{"compound": "Mg3Y3Cu2Ga", "space_group": "P-62m", "system": "(10-10) surface, 19.3 Å film", "method": "HISS", "remark": "doubtful: it includes the strain energy of another functional's geometry", "surface energy [J/m2]": 1.27}
{"compound": "ordered Cd0.25Hg0.75S0.25Te0.75", "space_group": "Pmm2, no. 25", "method": "r²SCAN", "volume [Å³/atom]": 32.8}
{"compound": "C3 Ta2 Zr1", "space_group": "C2/c, no. 15", "system": "neutral interstitial H, 36-atom host supercell, chemical potentials taken from the elemental phases", "method": "HSE", "remark": "doubtful: it includes the strain energy of another functional's geometry", "defect formation energy [eV]": 1.70}
{"compound": "delafossite CuInO2", "space_group": "R-3m", "system": "Br substituting for O, 1 in 14", "method": "MACE-MPA-0 (machine-learned potential)", "substitution energy [eV]": 3.02}
{"compound": "Ag1 Se2 Y1", "space_group": "P-3m1, no. 164", "method": "GGA-PBEsol", "hole mass (harmonic mean over directions) [m_e]": 0.279}
{"compound": "Ir1 Pt3 Sb8", "space_group": "R-3, no. 148", "system": "neutral Pt monovacancy, 24-atom host supercell, chemical potentials taken from the elemental phases", "method": "GGA-PBEsol", "defect formation energy [eV]": 3.20}
{"compound": "Co3 Ga1 Sc2 (10-10)", "space_group": "P63/mmc, no. 194", "system": "d_slab = 8.6 Å", "method": "r2SCAN+rVV10", "computed band gap [eV]": 0.00}
{"compound": "Mn1 Na2 O4 Si1", "space_group": "Pc, no. 7", "system": "neutral Mn self-interstitial, calculated in a cell of 32 atoms", "method": "mBEEF", "net spin moment of the cell [μB]": 23.07, "largest spin moment on one atom [μB]": 4.496}
{"compound": "Al1 N1 Ni1 O1 (101)", "space_group": "P4/nmm, no. 129", "system": "d_slab = 15.6 Å", "method": "PET-OMAD-S (machine-learned potential)", "surface energy [J/m2]": 0.76}
{"compound": "ordered ScZr0.5Ti1.5NbC4", "space_group": "C2/m, no. 12", "method": "r2SCAN+rVV10", "energy of formation [eV/atom]": -0.88}
{"compound": "WMo2S4Te2", "space_group": "Cm", "system": "sheet, 1 layer", "method": "r2SCAN+rVV10", "ionization energy [eV]": 5.42}
{"compound": "ScHfRhZn", "space_group": "P4mm", "system": "(110) surface, 9.1 Å film", "method": "r²SCAN", "work function [eV]": 3.94}